First-principles data

formula	system	theory	remark	electron Schottky barrier height with polarization pointing away from the interface [eV]	Schottky barrier for electrons ΦBn (P toward the contact) [eV]	Φp (P pointing away from the interface) [eV]	Φp (P pointing toward the interface) [eV]
a shorted capacitor of wurtzite Ga0.67Sc0.33N (0001) between Mo-ended MoN(0001) electrodes	8 cation planes thick, ordered alloy with zigzag chains of the rarer cation, NiAs-type MoN strained to fit the film, single domain	PBEsol on r2SCAN+rVV10 geometries	the same calculation in HSE06 missed its lab check; an interface reacted	0.89	0.89	2.12	2.12